First-principles data

otherwise H-covered Si(110), band of the bend of SiH bonded to three Si (4 modes per cell) at the reacting site before the step BH3(g) → BH2* + H* (at two bonded surface atoms (bare Si and bare Si)), 1.3 nm² cell; r2SCAN+rVV10 (remark: not checked against measurements; this method's intensities are noisy on Si and Ge, and weak ones by twofold or more); surface-normal component of the infrared intensity per cell: 2.1 km/mol
SiO2(101) (α-cristobalite, 4.9 NH2/nm²), band of the Si-N stretch of NH2 bonded to Hf and Si (mixed with the motion of the slab's own bonds; 2 modes per cell) at the reacting site after the step N-H* + HfCl4 → N-HfCl3* + HCl, in-plane cell area of 1.6 nm²; PBEsol (remark: not checked against measurements; one of several forms of this termination; the product may have lower forms); surface-normal component of the infrared intensity per cell: 66 km/mol